Computed values

In the lab, In2Te5 (phase not stated) shows a formation enthalpy of -45.8 kcal/mol, or -0.284 eV/atom (298 K). Calculations on In$_{2}$Te$_{5}$ (diindium pentatelluride) (#36) with r2SCAN+rVV10 yield a ΔH$_{f}$ of -0.30 eV/atom.
Calculations on Al$_{8}$Ni$_{4}$AgCo (#10) with PBEsol yield a ΔH$_{f}$ of -0.50 eV/atom.
With SevenNet-0 (machine-learned potential), we obtain for Cd$_{6}$Sn$_{2}$S$_{7}$Se (#156) a ΔH$_{f}$ of -0.54 eV/atom.
Calculations on ordered CuTe0.25Se0.25S1.5 (P1, #1) with r²SCAN yield a ΔH$_{f}$ of -0.12 eV/atom.